Simulation summary

Task: estimate the revPBE result for a (010)-oriented surface of monoclinic IrPtGeSi (P2_1/m, No. 11) (film thickness 7.2 Å).
Answer: DOS within ~0.2 eV of EF 0.455 states/eV per atom